Computed values

Within PBEsol ΔSCF on r²SCAN+rVV10 geometries, a surface Zn atom (bonded to 3 O, and to N of the adsorbate; 0.1 Å above the adsorbate-free surface's top heavy atom; one of 2 alike) beside the adsorbed product of the step ZrCp(NMe2)3 → Zr(C5H5)(NMe2)2* + NMe2* on clean wurtzite ZnO(10-10) (areal coverage of 0.75 per square nanometer) (remark: its lab check passed, but had no case like this; its calibration, in a metal, may not carry over; the product may have lower forms) is found to have a core-level Zn 2p3/2 binding energy (from the vacuum level of the adsorbate-free surface, calibrated to one measured line) of 1025.87 eV.